Q: What does PBE0 give for In2GaP3 [P3m1]?
A: The computed E<sub>g</sub>^dir is 2.043 eV.

Task: estimate the GGA-PBEsol result for Cs4ZnP2 [R-3m] (+1.6% biaxial strain in the (0001) plane, other dimensions held).
Answer: computed E<sub>g</sub>^dir 1.155 eV

Task: estimate the HSE result for scandium sesquisulfide (Sc<sub>2</sub>S<sub>3</sub>) [Pnma].
Answer: computed E<sub>g</sub>^dir 1.025 eV
As measured, Sc2S3 (Fddd) has a band gap of 2.8 eV.

Task: estimate the HSE result for RuAsSe [P2<sub>1</sub>/c] (in the unit cell of FeAsSe).
Answer: computed E<sub>g</sub>^dir 1.795 eV

Task: estimate the WC result for ordered Rb<sub>0.5</sub>Na<sub>0.5</sub>MgAs [P4mm].
Answer: computed E<sub>g</sub>^dir 0.822 eV

Q: What does B3PW91 give for ordered Mg<sub>0.2</sub>Hg<sub>0.8</sub>S<sub>0.2</sub>Te<sub>0.8</sub> [I-4m2] ((001) in-plane biaxial strain of +1.5%, no out-of-plane cell relaxation)?
A: The computed E<sub>g</sub>^dir is 0.556 eV.

Q: What does HSE give for ordered In<sub>0.2</sub>Al<sub>0.8</sub>P [I-4]?
A: The computed E<sub>g</sub>^dir is 2.812 eV.

Task: estimate the BLYP+D3(BJ) result for CsNaZnS<sub>2</sub> [C2/c].
Answer: computed E<sub>g</sub>^dir 2.763 eV

Task: estimate the LDA result for ordered Rb<sub>0.75</sub>K<sub>0.25</sub>I [Cmmm].
Answer: computed E<sub>g</sub>^dir 3.497 eV

Q: What does HSE give for LuInF4 [C2/c]?
A: The computed E<sub>g</sub>^dir is 3.487 eV.

Task: estimate the vdW-DF3-opt1 result for MgCd4S2Se3 [R3m] (on the lattice of MgZn4S2Se3).
Answer: computed E<sub>g</sub>^dir 0.801 eV

Task: estimate the rMGGAC result for GeSi<sub>2</sub> [I-4m2] ((001) in-plane biaxial strain of -3%, no out-of-plane cell relaxation).
Answer: computed E<sub>g</sub>^dir 1.167 eV

Q: What does HISS+SOC give for Pb<sub>2</sub>CdI<sub>6</sub> [P-31m] (under 1.5 GPa pressure)?
A: The computed E<sub>g</sub>^dir is 2.539 eV.

Q: What does DD-r2SCANH give for zinc silicon nitride (ZnSiN<sub>2</sub>) [R-3m] (uniaxial strain ε = +1% along [0001])?
A: The computed E<sub>g</sub>^dir is 4.585 eV.

Q: What does r²SCAN give for ordered BeS<sub>0.5</sub>Te<sub>0.5</sub> [I-42d] ((001) in-plane biaxial strain of +1.2%)?
A: The computed E<sub>g</sub>^dir is 2.494 eV.

Task: estimate the CAM-B3LYP result for Al4BP5 [I-4m2].
Answer: computed E<sub>g</sub>^dir 4.676 eV

Q: What does HSE give for Hf<sub>2</sub>GeTiO<sub>8</sub> [Cmmm]?
A: The computed E<sub>g</sub>^dir is 3.423 eV.

Q: What does HSE give for SrCaNCl [P-6m2]?
A: The computed E<sub>g</sub>^dir is 3.342 eV.

Q: What does HSE give for Cs<sub>2</sub>HgTe<sub>2</sub> [I4/mmm]?
A: The computed E<sub>g</sub>^dir is 2.463 eV and the median optical transition energy is 5.582 eV.

Q: What does HSE give for In<sub>5</sub>Sb<sub>3</sub>Se<sub>3</sub> [Pmm2]?
A: The computed E<sub>g</sub>^dir is 0.565 eV.

Q: What does HSE give for ScGeIO<sub>6</sub> [P312] (in the unit cell of ScPbIO<sub>6</sub>)?
A: The computed E<sub>g</sub>^dir is 3.485 eV.

Q: What does HSE give for CdAl<sub>4</sub>As<sub>4</sub>Se [R3m]?
A: The computed E<sub>g</sub>^dir is 2.383 eV and the hole effective mass (harmonic mean over directions) is 0.302 m_e.

Q: What does HISS give for TlIn<sub>3</sub>H<sub>4</sub>Se<sub>4</sub> [P1] (in the unit cell of TlIn<sub>3</sub>H<sub>4</sub>S<sub>4</sub>)?
A: The computed E<sub>g</sub>^dir is 2.770 eV.

Q: What does r²SCAN give for MgY<sub>2</sub>O<sub>4</sub> [Fd-3m]?
A: The computed E<sub>g</sub>^dir is 4.473 eV.